Calculated properties

formula  symmetry  system  theory  remark  ΔEf [eV]
tetragonal OPd  -  point defect Pdᵢ⁰, in the palladium-rich limit, using a cell of 32 atoms  r²SCAN  doubtful: it includes the strain energy of another functional's geometry  2.77
NbC  P63/mmc  neutral H interstitial, 36-atom cell, Nb-rich  GGA-PBE  -  1.02
zirconium titanium nitride (ZrTi₂N₃)  P-3m1  point defect V(Zr)⁰, relative to the pure elements, supercell of 24 atoms  optB88-vdW  doubtful: it includes the strain energy of another functional's geometry  2.50
zirconium hafnium oxide (ZrHfO₄)  I-4m2  point defect V(Hf)⁰, relative to the pure elements, supercell of 30 atoms  GGA-PBEsol  -  18.32
GeSi₇  Pm  point defect V(Si)⁰ (site 3 of 7), in the germanium-rich limit, using a cell of 32 atoms  r²SCAN  -  3.71
GeNbSi₃W  Pm  point defect V(W)⁰ (next to 4 Ge and 6 Si), relative to the pure elements, supercell of 24 atoms  GGA-PBE  doubtful: it includes the strain energy of another functional's geometry  3.35
O₂Si  P6₃22  point defect Liᵢ⁰, in the oxygen-rich limit, using a cell of 36 atoms  GGA-PBE  -  1.71
CsBrF4  Immm  neutral F vacancy (site 1 of 3), 24-atom cell, from the pure elements  LDA  doubtful: it includes the strain energy of another functional's geometry  2.73
ceria (CeO₂)  Fm-3m  point defect Fᵢ⁰, in the cerium-rich limit, using a cell of 24 atoms  GGA-PBE  -  0.14
15R-SZn  R3m  point defect V(S)⁰ (site 3 of 5), in the sulfur-rich limit, using a cell of 40 atoms  PET-MAD-S 1.6 (machine-learned potential)  -  4.03
gallium aluminum arsenide (GaAl₂As₃)  P3m1  point defect V(As)⁰ (next to 3 Al and 1 Ga), 54-atom supercell under +1% (0001) biaxial strain ({111} of the parent cubic lattice), pure-element chemical potentials  WC  doubtful: it includes the strain energy of another functional's geometry  3.66
MoS₃SeW  R3m  point defect V(Se)⁰, relative to the pure elements, supercell of 24 atoms  GGA-PBE  doubtful: it includes the strain energy of another functional's geometry  2.35
Sc2Se2Te  R3m  neutral Se vacancy (3-fold site), under -1% of biaxial strain in the (0001) plane, 35-atom cell, from the pure elements  MACE-MPA-0+D3(BJ) (machine-learned potential)  -  3.27
gallium aluminum antimonide (GaAl₂Sb₃)  P3m1  point defect V(Sb)⁰ (next to 3 Al and 1 Ga), relative to the pure elements, supercell of 24 atoms  PW91  doubtful: it includes the strain energy of another functional's geometry  3.15
rubidium potassium hydride (RbKH₂)  R-3m  point defect Hᵢ⁰, relative to the pure elements, supercell of 28 atoms  GGA-PBE  -  1.23
CGe₅  P-1  point defect V(Ge)⁰ (site 2 of 5), in the germanium-rich limit, using a cell of 24 atoms  r²SCAN  doubtful: it includes the strain energy of another functional's geometry  2.82